{"formula": "monoclinic Ba2C2Br", "sg": "C2/c", "xc": "SevenNet-0 (machine-learned potential)", "remark": "doubtful: it relaxed to a cell whose proportions differ from the given one's by over 8%; without LO-TO splitting", "highest zone-center phonon [cm-1]": 1712}
{"formula": "tetragonal MgPd4Au4", "sg": "I4/mmm", "xc": "PET-OMat-S (machine-learned potential)", "remark": "without LO-TO splitting", "highest zone-center phonon [cm-1]": 223}